crystal	space group	method	result
Sc6RhBi2	P-62m	r²SCAN	elastic constant C11 127 GPa; elastic constant C12 52.3 GPa; elastic constant C13 50.9 GPa; elastic constant C33 109 GPa; elastic constant C44 48.1 GPa
Pb3TiO5	P21	r²SCAN	elastic constant C11 50.8 GPa; elastic constant C12 17.5 GPa; elastic constant C13 6.7 GPa; elastic constant C22 42.0 GPa; elastic constant C23 12.1 GPa; elastic constant C33 62.1 GPa
monoclinic La4IrPtSe2	#10	r²SCAN+rVV10	elastic constant C46 9.0 GPa
triclinic ordered AgCd0.5Zn1.5GaS4	#1	r²SCAN	elastic constant C24 0.4 GPa; elastic constant C25 -0.2 GPa; elastic constant C26 0.4 GPa; elastic constant C34 -0.2 GPa; elastic constant C35 -0.1 GPa; elastic constant C36 0.2 GPa
orthorhombic ordered W0.75Mo0.25	#63	r²SCAN	elastic constant C44 173 GPa; elastic constant C55 139 GPa; elastic constant C66 140 GPa
orthorhombic SrLaPd2Ge4	#38	r²SCAN	elastic constant C44 39.2 GPa; elastic constant C55 46.6 GPa; elastic constant C66 34.1 GPa
Heusler Fe2TiSn	Fm-3m	r²SCAN	elastic constant C11 204 GPa; elastic constant C12 96.6 GPa; elastic constant C44 92.8 GPa
Zr2TiInC	P4/mmm	r²SCAN	elastic constant C11 268 GPa; elastic constant C12 69.1 GPa; elastic constant C13 74.6 GPa; elastic constant C33 288 GPa; elastic constant C44 80.2 GPa; elastic constant C66 53.6 GPa